First-principles data

DFT-PBEsol run on BaMnFeP2, (100) film, ≈8-Å-thick layer finished: calculated band-gap energy = 0.00 eV
hybrid DFT (HSE06) run on tetragonal GaGe2Sb (space group I-42d), (110) slab, t_film = 4.2 Å finished: calculated band-gap energy = 0.24 eV
PET-OMat-S (machine-learned potential) run on ZrTiPt10 (space group C2/m) finished: ΔHf = -0.68 eV atom⁻¹
DFT-PBEsol run on α-quartz silicon(IV) oxide, neutral interstitial Cu atom, O-rich case, periodic cell with 27 atoms finished: E_form = 4.46 eV